Compound; Case; Functional; Remark; Overall activation energy (maximum energy rise from any state to any later state, desorption included) [eV]
slab of Si(111) whose top-layer atoms are each capped with one H; etch step (*Si)GeH3 + H(g) → *Si• + GeH4(g) (H• breaking the last Ge-Si back bond, from the Ge side), 1.15 nm² surface cell; rev-vdW-DF2//r²SCAN+rVV10; "r2SCAN+rVV10 missed its lab check on barriers; no saddle was found; semilocal DFT tends to lower or remove radicals' barriers"; 0.21